PBEsol on r²SCAN+rVV10 geometries predicts that a free-standing (11-20) film of 2 cation layers cut from α (corundum, R-3c) Ga2O3 (indexed on a 5.0 × 5.0 × 13.4 Å cell, bare) (remark: not checked against measurements) has an energy of the crystal that it was cut from relative to the bulk β (C2/m) phase of 24.7 meV per cation.